Simulation summary

Compound & Symmetry & observed & Theory & Remark & Compression modulus [GPa] \\
\hline
rock salt lead telluride & Fm3̄m & bulk modulus = 41.1 GPa (NaCl type, single crystal, 298 K, ultrasonic) & GFN1-xTB (tight binding) & - & 96 \\
copper (Cu) & - & bulk modulus = 131 GPa (approximate) & LDA & - & 200 \\
SnPbBa₂O₆ & P4/mmm & - & PBE & - & 108 \\
SnAuMgLi & F4̄3m & - & PBEsol & - & 70 \\
AlGa₂BN₄ & P3m1 & - & PET-OMAD-S (machine-learned potential) & - & 211 \\
Ta₂RbO₅ & Cmmm & - & SevenNet-0 (machine-learned potential) & - & 164 \\
ZnHgSeTe & R3m & - & LDA & - & 56 \\
Ga₃In₄P₇ & R3m & - & PET-OMat-S (machine-learned potential) & - & 64 \\
HfTi2N3 & P-3m1 & - & PET-OMAD-S (machine-learned potential) & - & 254 \\
W₂CoMnO₈ & P2 & - & CHGNet 0.3.0 (machine-learned potential) & - & 103 \\
H₂NiO₂ & P3m1 & H2NiO2 (P-3m1): bulk modulus = 88 GPa & r2SCAN+rVV10 & not the ground state & 62 \\
SnSi2 & Imm2 & - & PBE & - & 65 \\
tetragonal SiS2 & I-42d & - & LDA & - & 35 \\
Heusler VMn2Al & Fm-3m & - & PBEsol & doubtful & 207 \\
HgCdSSe & P3m1 & - & PBEsol & - & 55 \\
yttrium trihydride (YH₃) & Pm3̄m & YH3 (hcp): bulk modulus = 71.9 GPa (pressure derivative 5.0, X-ray compression) & PBEsol & - & 36 \\